Simulation summary

Compound & Symmetry & Method & Absorption cross section per unit volume of a small sphere in water from 400 to 700 nm [μm²/μm³] & Absorption cross section per unit volume of a small sphere in water from 700 to 1350 nm [μm²/μm³] \\
\hline
AgCu₂S₄Si & I4̄2m & r2SCAN & 1.4 & 17 \\
Pt₂Si₂Yb & I4/mmm & r2SCAN & 28 & 5.1 \\
La₂Rh₄SbSn₃ & P4̄m2 & r2SCAN & 21 & 7.1 \\
Bi₄Pt & I4₁/a & r²SCAN+rVV10 & 12 & 3.7 \\
HfInS₂ & R3m & r2SCAN & 18 & 8.7 \\
Zn16Al13 & I-43m & r2SCAN & 3.1 & 1.0 \\
GaInMgSn & F4̄3m & r2SCAN & 3.3 & 0.79 \\
Au₈PtZn₂ & C2/m & r2SCAN & 26 & 2.8 \\
In2SnBi2 & C2/m & r²SCAN+rVV10 & 9.7 & 2.0 \\
Bi₂CaPd₆ & P3̄m1 & r2SCAN & 21 & 5.9 \\
AlNb₈ & Fmmm & r2SCAN & 14 & 2.8 \\
GaP₃Se₄Y₈ & R3̄m & r2SCAN & 14 & 13 \\